r²SCAN+U gives FeAu3O6 (C2/m, No. 12) a mean combined spin moment of each Fe atom and the polarization it induces of 5 μ_B.

DFT-r2SCAN predicts that yttrium indium oxide (P63/mmc, No. 194) has an energy separation ΔE to the next valence band of 0.00 eV.